Within PBEsol, Ca3YTe4 (Cmmm) (remark: without LO-TO splitting) is found to have a highest phonon wavenumber at q = 0 (without LO–TO splitting) of 206 1/cm.